PBE run on monoclinic CuSnO3 [C2/m, monoclinic] finished: avg. NN distance at the Cu site (4 neighbors) = 1.990 angstrom
BLYP run on monoclinic LaTiFe4Si4 [C2/m, monoclinic] finished: computed VBM–CBM gap = 0.00 eV
vdW-DF-cx run on tetragonal K2NaCl3 [I4/mmm, tetragonal] finished: electron effective mass m* = 0.46 m0
PBE run on Ca2ZrHfO6 [R3m] finished: volumetric mass density = 5.198 g/cm^3, mean nearest-neighbour distance = 2.096 angstrom, cell parameter a = 5.800 angstrom, lattice parameter c = 14.67 angstrom, shortest Zr–X distance (X any atom) = 2.030 angstrom
rev-vdW-DF2 run on monoclinic SiO2 [Cc, monoclinic], -2.4% uniaxial strain parallel to [010] finished: strain energy per atom = 1.662 meV atom⁻¹, uniaxial tensile stress (negative in compression) = -1.570 GPa
PBEsol run on ZnCd5Te6 [P31m], +2% biaxial strain in the (0001) plane, other dimensions held finished: strain energy per atom = 7.644 meV atom⁻¹, mean in-plane normal stress in the tension-positive convention = 1.783 GPa
PBEsol run on orthorhombic WMoSiN [Pmm2, orthorhombic], +3% uniaxial strain parallel to [010] finished: atomic volume = 12.8 Å³/atom
PBEsol run on monoclinic HfNb2TiO8 [Pm, monoclinic], +2.4% axial strain along [100] at fixed cross-section finished: DOS near EF (about ±0.4 eV) = 0.457 states/eV per atom, strain energy per atom = 5.676 meV atom⁻¹, uniaxial tensile stress (negative in compression) = 6.932 GPa